Simulation summary

DFT-r2SCAN gives CuPtSbSe3 (P212121) a DOS effective mass md* of the conduction band of 0.67 m_e, an effective DOS Nc (T = 300 K) of 1.4e+19 per cm³, an energy difference between the first and second conduction bands of 0.17 eV, a hole mass of 0.92 m_e, a mdh* of 2.7 m_e and an effective valence band density of states (300 K) of 1.1e+20 per cm³.
DFT-r2SCAN gives TaFrN2 (I-42d, tetragonal) a DOS effective mass md* of the conduction band of 0.74 m_e, an effective DOS Nc (T = 300 K) of 1.6e+19 per cm³, an energy difference between the first and second conduction bands of 0.00 eV, a hole mass of 0.59 m_e, a mdh* of 4.4 m_e and an effective valence band density of states (300 K) of 2.3e+20 per cm³.
DFT-r2SCAN predicts that ZnS (P3m1, trigonal) has a DOS effective mass md* of the conduction band of 0.20 m_e, an effective DOS Nc (T = 300 K) of 2.2e+18 per cm³, an energy difference between the first and second conduction bands of 0.02 eV, a hole mass of 1.3 m_e, a mdh* of 1.9 m_e and an effective valence band density of states (300 K) of 6.4e+19 per cm³. Experimentally, ZnS (phase not stated) has a hole mass of 0.59 m_e.
r2SCAN+U gives Tl4Ni7P6O24 (Cm, monoclinic) a DOS effective mass md* of the conduction band of 6.9 m_e, an effective DOS Nc (T = 300 K) of 4.6e+20 per cm³, a CB1–CB2 separation within the CBM spin channel of 0.00 eV, a hole mass of 8.2 m_e, a mdh* of 6.8 m_e and an effective valence band density of states (300 K) of 4.5e+20 per cm³.
r2SCAN+rVV10 predicts that SnCa2SrS4 (P2/m, monoclinic) has a DOS effective mass md* of the conduction band of 0.64 m_e, an effective DOS Nc (T = 300 K) of 1.3e+19 per cm³, an energy difference between the first and second conduction bands of 0.03 eV, a hole mass of 0.78 m_e, a mdh* of 0.92 m_e and an effective valence band density of states (300 K) of 2.2e+19 per cm³.
DFT-r2SCAN predicts that Zn8Y2Ba2O13 (Cm, monoclinic) has a DOS effective mass md* of the conduction band of 0.42 m_e, an effective DOS Nc (T = 300 K) of 6.9e+18 per cm³, an energy difference between the first and second conduction bands of 1.40 eV, a hole mass of 2.2 m_e, a mdh* of 2.4 m_e and an effective valence band density of states (300 K) of 9.3e+19 per cm³.
r2SCAN+rVV10 gives PdSe2S4Br2 (P-1, triclinic) a DOS effective mass md* of the conduction band of 3.3 m_e, an effective DOS Nc (T = 300 K) of 1.5e+20 per cm³, an energy difference between the first and second conduction bands of 0.75 eV, a hole mass of 2.9 m_e, a mdh* of 3.4 m_e and an effective valence band density of states (300 K) of 1.6e+20 per cm³.
r2SCAN+rVV10 predicts that C8H24Cl2N2Si4 (P2_1/c, monoclinic) has a DOS effective mass md* of the conduction band of 0.56 m_e, an effective DOS Nc (T = 300 K) of 1e+19 per cm³, an energy difference between the first and second conduction bands of 0.60 eV, a hole mass of 7.6 m_e, a mdh* of 5.8 m_e and an effective valence band density of states (300 K) of 3.5e+20 per cm³.